Simulation summary

Within SevenNet-l3i5 (machine-learned potential), KNaCo<sub>4</sub>Se<sub>4</sub> (space group #12) (+1.5% equibiaxial strain in (001)) is found to have an E<sub>strain</sub> of 1.771 meV/atom and a mean in-plane normal stress in the tension-positive convention of 0.960 GPa.
NbWC (space group P3m1) (-0.5% uniaxial strain along [11-20]) was studied in PET-OMAD-S (machine-learned potential), where its E<sub>strain</sub> equals 0.334 meV/atom and its uniaxial stress (+ tensile, − compressive) equals -1.586 GPa.
magnesium germanium nitride (MgGeN<sub>2</sub>) (space group #160) (+2% biaxial strain parallel to (0001), zero out-of-plane strain) was studied in DFT (LDA), where its E<sub>strain</sub> equals 10.34 meV/atom and its mean in-plane normal stress in the tension-positive convention equals 6.746 GPa.
Within SevenNet-0 (machine-learned potential), CsRbSc<sub>2</sub>Se<sub>4</sub> (space group #12) (-1.5% strain applied along the [001] axis) is found to have an E<sub>strain</sub> of 0.993 meV/atom and a uniaxial stress (+ tensile, − compressive) of -0.722 GPa.